compound; system; theory; remark; result
α-quartz SiO2(0001) with 9.7 geminal silanols per nm²; reaction O-H* + InMe3 → O-InMe2* + CH4 (first ligand exchange), 1.44 nm² cell; rev-vdW-DF2//r²SCAN+rVV10; r2SCAN+rVV10 missed its lab check on barriers; "activation barrier (from the adsorbed state) 0.46 eV; transition-state energy (relative to the separated reactants) -0.10 eV; reverse barrier (from the adsorbed products) 1.91 eV; overall barrier (largest rise from any state to a later one, desorption included) 0.46 eV"
Ge(111):H (1 H per top Ge); etch step (*Ge)SiHF2 → *GeH + SiF2(g) (SiF2 leaving), lateral cell size: 1.25 nm²; HSE06-D3(BJ)//r²SCAN+rVV10 with a ωB97M-V cluster correction; r2SCAN+rVV10 missed its lab check on barriers; activation barrier 2.55 eV